DFT results

monoclinic hafnium dioxide (P21/c), Ti–S defect pair (Ti(Hf)–S(O)), charge 0, on the O site with 4 Hf at 2.14 to 2.25 Å by r²SCAN => Bader charge on a single O atom at 2.1 Å from the defect centre -1.25 e, partial charge q from Bader analysis of one O atom 2.4 Å away from the defect center, the lower in signed value of 2 types there -1.32 e, partial charge q from Bader analysis of one O atom 2.4 Å away from the defect center, the higher in signed value of 2 types there -1.22 e, Bader charge on a single O atom at 2.5 Å from the defect centre -1.31 e, Bader charge on a single O atom at 2.6 Å from the defect centre -1.33 e, Bader charge on a single O atom at 3.0 Å from the defect centre -1.23 e